Simulation summary

Task: estimate the PET-MAD-S 1.6+D3(BJ) (machine-learned potential) result for Cd₃Hg₂S₄Se (I4̄m2).
Answer: formation energy per atom -0.61 eV atom⁻¹

Q: What does r2SCAN+rVV10 give for Hf₃RhCo₂Al₃ (P6̄2m)?
A: The formation energy per atom is -0.63 eV atom⁻¹.